First-principles data

| Crystal | System | Method | Remark | ¹⁷O NMR quadrupolar coupling parameter C_Q [MHz] | Quadrupolar asymmetry |
|---|---|---|---|---|---|
| low-density non-crystalline InGaZnO4 (mass density 5.24 g/cm³) | O atom (bonded to 1 In and 2 Ga at 1.86 to 2.17 Å), defect-free, quenched sample 3 | DFT-r2SCAN | such values missed their lab check; a learned potential made the glass | 2.93 | 0.42 |